Calculated properties

Task: estimate the r2SCAN+rVV10 result for a surface O atom (bonded to 2 Hf, and to C of the adsorbate; 0.6 Å below the adsorbate-free surface's top heavy atom) beside intact adsorbed hexafluorobutadiene on hydroxylated m-HfO₂(1̄11) with terminal and bridging OH coverages of 2.3 and 2.3 nm⁻² (surface coverage 0.76 nm⁻²) (remark: a bond of the surface opens).
Answer: min. O-Hf bond distance 2.13 Å, O-Hf bond length (max) 2.26 Å and O(surface)-C(adsorbate) bond distance 1.34 Å